First-principles data

At the TPSSh level, monoclinic HfSn2O6 (Cm) shows a calculated band gap of 3.13 eV.
At the PBEsol level, tetragonal Ag3ZnIn2 (P4/mmm) shows a calculated band gap of 0.00 eV.